* CoCp(CO)2 adsorbed on bare Cu(100), coverage 0.99 per nm², intact: r2SCAN+rVV10 (remark: partly dissociated, with a bond stretched by over 18%) E_def,surf 0.21 eV, adsorbate contribution to the deformation energy 4.98 eV, interaction energy between the deformed adsorbate and the deformed surface -7.23 eV, ΔE_c,nl on adsorption (nonlocal dispersion term) -0.84 eV